Q: What does DFT (r2SCAN) give for cubic MgZr3N4 (Pm-3m) (face: (4 1 0))?
A: The relative area of the {410} form in the equilibrium morphology is 0.0 %.